Computed values

At the optB88-vdW level, Ir6Zn3AlGa2 (space group Immm) (remark: doubtful: it includes the strain energy of another functional's geometry) shows an energy of mixing from Ir2ZnGa and Ir2ZnAl in the Fm-3m structure of -1.532 meV/atom.